Computed values

[MACE-MPA-0 (machine-learned potential)] GeSi7 in P-43m, +2% uniaxial strain along [111], other dimensions held: frequency of the lowest Γ-point optical mode (negative values denote imaginary frequencies) = 131.9 cm-1
[r²SCAN] wurtzite SiGe in P63mc, +2.4% uniaxial strain along [11-20]: calculated minimum direct band gap = 0.448 eV
[LDA] monoclinic ScAlO3 (scandium orthoaluminate) in C2/m, No. 12, +4.5% (001) biaxial strain: directional harmonic mean hole mass ⟨1/mh*⟩⁻¹ = 2.180 m₀
[MS2] cubic ZrTaC2 in Fd-3m, No. 227: density of states within about 0.4 eV of the Fermi energy = 0.264 states/eV per atom
[GGA-PBE] orthorhombic V2Cr2W2Si5 in Ibam, No. 72: largest on-site spin moment = 0.550 μ_B
[MEAM (force field)] cubic MgLi2 in Fd-3m, No. 227, +2% (001) biaxial strain: total energy per atom referenced to zero strain = 1.174 meV/atom, mean in-plane stress (negative in compression) = 0.450 GPa
[HSE] trigonal ScGa2N3 in P3m1, No. 156: calculated minimum direct band gap = 3.289 eV
[PET-OMAD-S (machine-learned potential)] Zn6WO8 in Fm-3m, at 2 GPa: volume = 10.6 Å3/atom
[PET-MAD-S 1.6 (machine-learned potential)] trigonal Pb7Si in P3m1, No. 156: volume = 38.5 Å3/atom
[PBE0] trigonal In2AlSbAs2 in P3m1, No. 156: calculated Eg = 0.00 eV
[PET-OMAD-S (machine-learned potential)] monoclinic CdAl2SnSb4 in Cm, No. 8: volume = 31.5 Å3/atom
[GGA-PBEsol] tetragonal BaLaCuBO5 in P4bm, No. 100, sheared by +1.5% between the [001] and [100] axes: density of states within about 0.4 eV of the Fermi energy = 0.102 states/eV per atom, total energy per atom referenced to zero strain = 0.391 meV/atom, τ = 0.656 GPa
[GGA-PBE] hexagonal Pd2Ge in P6_3/mmc, No. 194: mass per unit volume = 10.31 g/cm^3, nearest-neighbor distance averaged over all atoms = 2.611 Å, length of lattice vector a = 4.323 Å, c-axis lattice parameter = 5.682 Å, first-shell ⟨d⟩ at the Pd site = 2.822 Å [experiment: Pd2Ge (Fe2P type, P-62m): density 10.69 g/cm³ (X-ray density)]
[GFN1-xTB (tight binding)] tetragonal PbBiInTe4 in I-4m2, No. 119 (remark: without LO-TO splitting): highest Γ-point phonon frequency = 164 cm-1
[optB88-vdW] HfZrS4, sheet, uniaxial strain of +3% in the sheet plane, transverse to the shortest primitive vector (remark: doubtful): electron effective mass = 0.44 m₀
[GGA-PBE] hexagonal Ru2Ga3 in P6_3/mmc, No. 194: formation energy from the elements = -0.06 eV per atom